DFT results

optPBE-vdW gives AuSb in P21/m a heat of formation of 0.0 eV per atom.

GGA-PBEsol predicts that Bi2Fe in I4/mcm, No. 140 (spins up-down-up-down) has a density of electronic states g(E) within roughly 0.4 eV on either side of the Fermi level of 1.157 states/eV per atom and a largest on-site spin moment of 2.307 Bohr magnetons.

r²SCAN+D3(BJ) predicts that AsB4NP2 in Pmm2, No. 25 (at 2 GPa) has an a-axis lattice constant of 3.077 Å, a b of 6.715 Å, a unit-cell parameter c of 5.362 Å, a mass per unit volume of 2.909 g/cc, an avg. NN distance rNN of 1.708 Å and a shortest center-to-vertex distance in the P coordination polyhedron of 1.735 Å.

rev-vdW-DF2 predicts that HfS2Se4Sn2 in Cm, No. 8 (+1.6% uniaxial strain along [010]) has a calculated minimum direct energy gap of 0.485 eV.